The reaction O-SiH(NMe2)2* + H2O → O-SiH(NMe2)(OH)* + HNMe2 (co-reactant's ligand exchange; following O-H* + SiH(NMe2)3 → O-SiH(NMe2)2* + HNMe2; the grafted Si is bonded to one O of the surface) on α-cristobalite SiO2(101) with single silanols (one OH per surface Si) at 4.9 per nm² (A = 1.63 nm² per surface cell) was studied in transition-state theory on rev-vdW-DF2//r²SCAN+rVV10 (remark: r2SCAN+rVV10 missed its lab check on barriers; a higher saddle may lie on the way), where its decadic logarithm of the rate per available site in 1/s, from the gas phase over the barrier, at 1 Torr and 100 °C equals -1.8, its decadic logarithm of the rate per available site in 1/s, from the gas phase over the barrier, at 1 Torr and 200 °C equals -1.3, its decadic logarithm of the rate per available site in 1/s, from the gas phase over the barrier, at 1 Torr and 300 °C equals -0.9, its decadic logarithm of the rate per available site in 1/s, from the gas phase over the barrier, at 1 Torr and 400 °C equals -0.6, its log₁₀ of the first-order rate constant for reaction from the adsorbed state, in s⁻¹, at 100 °C equals 0.8 and its log₁₀ of the first-order rate constant for reaction from the adsorbed state, in s⁻¹, at 200 °C equals 3.2.